Crystal	Functional	Remark	Valence offset (film less substrate) [eV]	Conduction offset (film less substrate) [eV]
Fm-3m K2Se(110) on P3221 SiO2(10-10), fit 2	r²SCAN+rVV10 with HSE06 band edges	-	3.78	-1.12
Pm-3m PbTiO3(110) on F-43m GaAs(110)	r²SCAN+rVV10 with HSE06 band edges	-	-2.32	-0.916
InGaAs2(100) [zincblende (110)]/SrN6(011)	r²SCAN+rVV10 with HSE06 band edges	-	2.54	-1.81
SrTiO3(110)/Sc2Se3(001)	r²SCAN+rVV10 with HSE06 band edges	-	-1.88	0.204
TlErS2(0001)/CaAgP(0001)	r²SCAN+rVV10 with HSE06 band edges	4f levels left out	-1.32	0.353
cubic ZnS(110)/BaS(100)	r²SCAN+rVV10 with HSE06 band edges	-	-0.261	0.0775
hexagonal CuI(11-20)/CuGaSe2(101)	r²SCAN+rVV10 with HSE06 band edges	-	0.125	1.35
ThOTe(001)/Ge(100)	r²SCAN+rVV10 with HSE06 band edges	-	-0.385	-0.514